Hg2MoWO8 (space group C2) by r²SCAN+D3(BJ) → average ε∞ 4.912, long-wavelength index of refraction (isotropic average) 2.216
Mg3Zn3S2Te2Se2 (space group Cm) by DFT (PBEsol) (remark: doubtful) → average ε∞ 6.233, long-wavelength index of refraction (isotropic average) 2.497
Sr5CaGeO8 (space group Immm) by DFT (PBEsol) → average ε∞ 3.726, long-wavelength index of refraction (isotropic average) 1.930
Rb4H2O2BrCl (space group Pm) by r2SCAN meta-GGA → average ε∞ 2.365, long-wavelength index of refraction (isotropic average) 1.538
YTlSe3 (space group R3m) by HLE16 (remark: doubtful) → average ε∞ 10.55, long-wavelength index of refraction (isotropic average) 3.247
LiNbS3 (space group R3c) by r2SCAN meta-GGA (remark: doubtful) → average ε∞ 11.84, long-wavelength index of refraction (isotropic average) 3.441
LiInSe2 (space group P-4m2) by DFT (PBEsol) (remark: doubtful) → average ε∞ 6.330, long-wavelength index of refraction (isotropic average) 2.516; vs lab value: LiInSe2 (Pna21): refractive index 2.3486 (single crystal, at 1000 nm, greatest principal value, as-grown crystal, n_Z)
Cs2CaCl4 (space group I4/mmm) by HLE16 → average ε∞ 2.146, long-wavelength index of refraction (isotropic average) 1.465, birefringence n∥ − n⊥ relative to the optic axis 0.007
Na2TlBiI3Br3 (space group P1) by r2SCAN meta-GGA → average ε∞ 4.185, long-wavelength index of refraction (isotropic average) 2.046
RbGaGeBr6 (space group P312) by r2SCAN meta-GGA → average ε∞ 3.471, long-wavelength index of refraction (isotropic average) 1.863
Sr2As2O2Te3 (space group C2/m) by r²SCAN+D3(BJ) (remark: doubtful) → average ε∞ 16.26, long-wavelength index of refraction (isotropic average) 4.032
Ba6ZrSe5S3 (space group Fmm2) by r²SCAN+D3(BJ)-ATM → average ε∞ 4.666, long-wavelength index of refraction (isotropic average) 2.160